First-principles data

With r2SCAN, we obtain for the (112̄0) face of CuNiSb₂ [P3̄m1, #164] (d_slab = 6.1 Å) a calculated electronic band gap of 0.00 eV.
With HSE06, we obtain for an Ir dopant on a Ti site in LN-type zinc metatitanate (sublattice concentration 1/8) (remark: doubtful: differences from other cells or methods may come from unequal k-meshes, smearings or other settings) a maximum atom-resolved spin moment of 0.591 μB.
Calculations on RuNiLaGe₂ [I4̄m2, #119] with PBEsol yield an electronic DOS in a window of about ±0.2 eV centered on the Fermi energy of 0.571 states/eV per atom, a Hill shear modulus of 66.40 GPa, a Young's modulus E in the Hill approximation of 169.3 GPa, a c11 of 204.5 GPa, a c12 of 93.19 GPa and a c13 of 95.47 GPa.
Calculations on the (11-20) surface of ZrCuSn [P-6m2] (4.4 Å film) with PBEsol yield a work function φ of 4.51 eV.
Calculations on CuAl2O4 [Fd-3m] with r2SCAN yield an electronic DOS in a window of about ±0.4 eV centered on the Fermi energy of 0.426 states/eV per atom, a degree of spin polarisation around EF of -97.04 % and a maximum atom-resolved spin moment of 0.672 μB.
With PBEsol, we obtain for the (010) surface of Y2Fe2CSn2 [C2/m] (10.1 Å film) a work function φ of 4.22 eV.
With r2SCAN+rVV10, we obtain for the (10-10) surface of HfNi3Ge2 [P63/mmc] (10.5 Å film) an electronic DOS in a window of about ±0.2 eV centered on the Fermi energy of 0.565 states/eV per atom.
Calculations on the (001) face of PdBaGe [P2₁3, #198] (d_slab = 10.1 Å) with HISS yield a work function φ of 3.01 eV.
With r2SCAN, we obtain for the (010) surface of Sb4SeTe5 [Imm2] (12.3 Å film) (remark: doubtful: the gap is so narrow that the bands may be crossed or inverted) a calculated electronic band gap of 0.13 eV.
With HSE06, we obtain for a Si dopant on a Te site in cadmium(II) telluride (12.5% Si substitution) a calculated largest energy gap near the Fermi level of 0.690 eV, a calculated occupied-unoccupied gap of 0.000 eV, a total magnetic moment per cell of 2 μB and a maximum atom-resolved spin moment of 0.384 μB. Measurements on undoped CdTe (F-43m) find a band gap of 1.47 eV (direct).
With optB88-vdW, we obtain for a slab cut parallel to the (110) plane of BiAu (about 10 Å thick, with silver in place of the outermost gold) a calculated electronic band gap of 0.00 eV.
Calculations on a (10-10) film of Li3LaAs2 (about 11 Å thick, with Cu for the outermost Li) with PBEsol yield an E_vac − E_CBM of 4.56 eV.
Calculations on Ni₄Pt₈VTa₃ [I222, #23] with r2SCAN+rVV10 (remark: doubtful: it includes the strain energy of another functional's geometry) yield a ΔEf of -0.58 eV/atom.
With LDA, we obtain for a slab cut parallel to the (010) plane of AlNiPt₂Co₂ (ca. 7 Å thick, in the ordered crystal's own setting) a calculated electronic band gap of 0.00 eV.
With r2SCAN, we obtain for a Cd dopant on an Al site (13-fold site) in β-Al₉Mn₃Si (sublattice concentration 1/18) an a of 7.490 angstrom, a lattice parameter c of 7.758 angstrom, a mean distance between the dopant and its 13 nearest neighbours of 2.869 angstrom and a ΔV/V (per-atom volumes) of 1.620 %.
Calculations on the (100) surface of MgMnCu2S4 [I-42m] (8.0 Å film) with r2SCAN+rVV10 yield a maximum atom-resolved spin moment of 4.155 μB.
Calculations on a neutral Pd-on-Bi antisite defect in PdBi₂ [Fm3̄m, #225] (24-atom simulation cell, Pd-rich chemical potentials) with HSE06 (remark: doubtful: it includes the strain energy of another functional's geometry) yield a formation energy of 0.22 eV.
With BEEF-vdW, we obtain for a neutral Ti vacancy (3-fold site) in Ti3Ta2Al2C3 [R-3m] (40-atom cell, from the pure elements) (remark: doubtful: it includes the strain energy of another functional's geometry) a formation energy of 5.80 eV.
Calculations on Pd₅YMgP₂ [P4/mmm, #123] with MACE-MPA-0 (machine-learned potential) yield a c44 of 62.11 GPa, a polycrystalline Poisson's ratio ν (Hill average) of 0.325, a polycrystalline longitudinal sound velocity of 4.880 km/s, a shear sound speed (polycrystalline) of 2.485 km/s and an elastic-constant Debye temperature TD of 328.3 K.
With PBEsol, we obtain for NaLiBe2Sb2 [P4mm] a V/N of 19.8 Å³/atom.
Calculations on a Sn dopant on a Bi site in BiTi₂ [I4/mmm, #139] (sublattice concentration 1/10) with r2SCAN+SOC yield an electronic DOS in a window of about ±0.4 eV centered on the Fermi energy of 1.138 states/eV per atom.
Calculations on a Si dopant on an In site in chalcopyrite AISe (sublattice concentration 1/10) with HSE06 (remark: doubtful) yield a substitution energy E_sub of 1.86 eV.
Calculations on NaMnGe2O6 [C2/c] with PBEsol+DMFT yield a max. long-lived d moment (PM state) of 3.908 μB and a maximum instantaneous local moment of a d shell of 3.982 μB.
With r2SCAN, we obtain for SnLaSbO₆ [P3̄1m, #162] a V/N of 14.5 Å³/atom.